TiMoS3Se (space group P3m1) was studied in GFN1-xTB (tight binding) (remark: doubtful: it relaxed to a cell whose proportions differ from the given one's by over 8%), where its calculated Eg^dir equals 0.626 eV.
Within MACE-MPA-0 (machine-learned potential), MnAs (space group P63/mmc) (started as wurtzite) (remark: not the ground state) is found to have a formation energy of 0.0 eV/atom. In the lab, MnAs (P63/mmc) shows a formation enthalpy of -13.7 kcal/mol (298 K).